First-principles data

DFT-HSE06 gives interstitial O near the interface of amorphous Al2O3 on amorphous InGa3Zn2O8 (1.9 Å into the amorphous InGa3Zn2O8 from interface 1, bonded to 2 Ga + 1 Zn at charge +1, bonded to 1 Ga + 1 In + 1 Zn at charge -2) (remark: one site in one model; a metastable level; the glass itself may hold the carrier; the defect moves or rebonds away from this site; its depth differs with its charge; this method missed its lab check) a transition level above valence band of amorphous InGa3Zn2O8 (0/-1) of 2.56 eV, a transition level below conduction band of amorphous InGa3Zn2O8 (0/-1) of 0.30 eV, a transition level above valence band of amorphous Al2O3 (0/-1) of 2.31 eV and a transition level below conduction band of amorphous Al2O3 (0/-1) of 3.13 eV.